DFT results

[rev-vdW-DF2] Zn(iPr-amd)(C2H5) adsorbed on Co(0001), iPr-amd: N,N'-diisopropylacetamidinate (remark: this method missed its lab check on binding energies): harmonic Gibbs free energy of adsorption at 10 Pa and 200 °C = -0.60 eV, harmonic Gibbs free energy of adsorption at 10 Pa and 300 °C = -0.26 eV, harmonic Gibbs free energy of adsorption at 10 Pa and 400 °C = 0.07 eV
[rev-vdW-DF2] SiCl3F adsorbed on Ru/Si-terminated CsCl-type RuSi(110) (remark: this method missed its lab check on binding energies): harmonic Gibbs free energy of adsorption at 10 Pa and 200 °C = 0.81 eV, harmonic Gibbs free energy of adsorption at 10 Pa and 300 °C = 1.05 eV, harmonic Gibbs free energy of adsorption at 10 Pa and 400 °C = 1.28 eV
[rev-vdW-DF2] HCHO adsorbed on Mo/Si-terminated tetragonal MoSi2(110) (remark: this method missed its lab check on binding energies): harmonic Gibbs free energy of adsorption at 10 Pa and 200 °C = -0.60 eV, harmonic Gibbs free energy of adsorption at 10 Pa and 300 °C = -0.33 eV, harmonic Gibbs free energy of adsorption at 10 Pa and 400 °C = -0.06 eV
[optB88-vdW//rev-vdW-DF2] SiBr2 adsorbed on Si-terminated ZrSi2(021) (axes c < a < b) (remark: the same calculation in rev-vdW-DF2 missed its lab check on binding energies; some starts fell apart, so it may be short-lived): harmonic Gibbs free energy of adsorption at 10 Pa and 200 °C = -1.00 eV, harmonic Gibbs free energy of adsorption at 10 Pa and 300 °C = -0.74 eV, harmonic Gibbs free energy of adsorption at 10 Pa and 400 °C = -0.48 eV
[rev-vdW-DF2] SiF2I2 on the Si-terminated (10-12) surface of NbSi2 (remark: this method missed its lab check on binding energies): harmonic Gibbs free energy of adsorption at 10 Pa and 200 °C = 0.76 eV, harmonic Gibbs free energy of adsorption at 10 Pa and 300 °C = 1.02 eV, harmonic Gibbs free energy of adsorption at 10 Pa and 400 °C = 1.27 eV
[r2SCAN+rVV10//rev-vdW-DF2] adsorbed Al(CH3CH(CH2)CH3)2Cl on the Al-terminated (110) surface of γ-TiAl (remark: the same calculation in rev-vdW-DF2 missed its lab check on binding energies; some starts fell apart, so it may be short-lived; the slab's lower magnetic state isn't used): harmonic Gibbs free energy of adsorption at 10 Pa and 200 °C = -0.20 eV, harmonic Gibbs free energy of adsorption at 10 Pa and 300 °C = 0.10 eV, harmonic Gibbs free energy of adsorption at 10 Pa and 400 °C = 0.40 eV
[RPBE//rev-vdW-DF2] HI on the (110) surface of molybdenum (remark: the same calculation in rev-vdW-DF2 missed its lab check on binding energies; some starts fell apart, so it may be short-lived): harmonic Gibbs free energy of adsorption at 10 Pa and 200 °C = 0.78 eV, harmonic Gibbs free energy of adsorption at 10 Pa and 300 °C = 1.00 eV, harmonic Gibbs free energy of adsorption at 10 Pa and 400 °C = 1.22 eV
[optB88-vdW//rev-vdW-DF2] Al(CH3CH(CH2)CH3)Br2 adsorbed on Al/Sc-terminated Al3Sc(111) (remark: the same calculation in rev-vdW-DF2 missed its lab check on binding energies): harmonic Gibbs free energy of adsorption at 10 Pa and 200 °C = -0.82 eV, harmonic Gibbs free energy of adsorption at 10 Pa and 300 °C = -0.54 eV, harmonic Gibbs free energy of adsorption at 10 Pa and 400 °C = -0.26 eV
[optB88-vdW//rev-vdW-DF2] CH3C(CH3)O adsorbed on Al-terminated Al3Ti(110) (remark: the same calculation in rev-vdW-DF2 missed its lab check on binding energies): harmonic Gibbs free energy of adsorption at 10 Pa and 200 °C = 0.08 eV, harmonic Gibbs free energy of adsorption at 10 Pa and 300 °C = 0.37 eV, harmonic Gibbs free energy of adsorption at 10 Pa and 400 °C = 0.66 eV
[rev-vdW-DF2] Al(CH2CHCH2)Cl2 on the Al/Rh-terminated (110) surface of RhAl (remark: this method missed its lab check on binding energies): harmonic Gibbs free energy of adsorption at 10 Pa and 200 °C = -1.07 eV, harmonic Gibbs free energy of adsorption at 10 Pa and 300 °C = -0.77 eV, harmonic Gibbs free energy of adsorption at 10 Pa and 400 °C = -0.47 eV
[r2SCAN+rVV10//rev-vdW-DF2] Al(C2H5)3 adsorbed on Al-terminated RuAl(100) (remark: the same calculation in rev-vdW-DF2 missed its lab check on binding energies): harmonic Gibbs free energy of adsorption at 10 Pa and 200 °C = -0.38 eV, harmonic Gibbs free energy of adsorption at 10 Pa and 300 °C = -0.07 eV, harmonic Gibbs free energy of adsorption at 10 Pa and 400 °C = 0.24 eV
[r2SCAN+rVV10//rev-vdW-DF2] surface-bound CH4 on PtSi (011) in the b < a < c axis setting, Si-terminated (remark: the same calculation in rev-vdW-DF2 missed its lab check on binding energies): harmonic Gibbs free energy of adsorption at 10 Pa and 200 °C = 0.67 eV, harmonic Gibbs free energy of adsorption at 10 Pa and 300 °C = 0.82 eV, harmonic Gibbs free energy of adsorption at 10 Pa and 400 °C = 0.98 eV